Simulation summary

Compound	Method	Remark	Thermochemical threshold E_th(0 K) [eV]
dissociative ionization of gas-phase SnCl₄ by electron impact to give SnCl₃⁺ + Cl + 2e⁻	B2GP-PLYP-D3(BJ)//ωB97X-D3(BJ)	not checked against measurements	12.17